Calculated properties

Crystal, System, Theory, Remark, Reacting H-C distance at the transition state [Å], Reacting Ru-O distance at the transition state [Å], Reacting O-H distance at the transition state [Å], Reacting Ru-C distance at the transition state (shortest of 5) [Å], Reacting Ru-C distance at the transition state (longest of 5) [Å]
amorphous SiO₂ with 4.1 OH/nm², "reaction O-H* + Ru(EtCp)2 → O-Ru(EtCp)* + EtCpH (Ru(EtCp)2 = bis(ethylcyclopentadienyl)ruthenium) at a full inhibitor layer of 2,2,6,6-tetramethyl-3,5-heptanedione (enol) (bound by Hthd + OH* → C11H19O2* + H2O; 1.4 per nm²), less one molecule per cell,, 1.45 nm² cell", r²SCAN+rVV10, one patch of a glass that a learned potential made; the slab has a lower form, 1.39, 2.22, 1.21, 2.18, 3.03